formula; symmetry; case; functional; result
(110) CuRuMo2 surface; P4mm; 4.5 Å film; optB88-vdW; electron work function 4.43 eV
KPtO6I; P312; -; r²SCAN+D3(BJ)-ATM; mean atomic volume 15.4 Å³ per atom